First-principles data

Formula	Space group	Case	Method	Remark	Result
SnGeO4	Cmmm	S substituting for O (next to 2 Ge and 1 Sn), 1 in 16	DFT-r2SCAN	-	energy of substitution 4.06 eV
Y2Zn3Zr	P-3m1	neutral yttrium vacancy, 36-site supercell, all Δμ = 0 relative to the elemental phases	DFT-HSE06	doubtful: it includes the strain energy of another functional's geometry	formation energy 2.19 eV
MgB4	Pnma	-	optB86b-vdW	-	calculated smallest direct gap 0.744 eV
Mg2SrZn9	C2/m	neutral zinc vacancy (site 1 of 3), 36-site supercell, all Δμ = 0 relative to the elemental phases	DFT-r2SCAN	-	formation energy 0.55 eV